When CuTa2Se6 (C2/m) is calculated with r²SCAN+rVV10, the reflectance (450 nm) is 32 %, the reflectance (550 nm) is 36 %, the reflectance (633 nm) is 40 % and the reflectance (650 nm) is 39 %.
When LaPtIn2 (Cmcm, No. 63) is calculated with DFT-r2SCAN, the reflectance (450 nm) is 41 %, the reflectance (550 nm) is 50 %, the reflectance (633 nm) is 53 % and the reflectance (650 nm) is 53 %.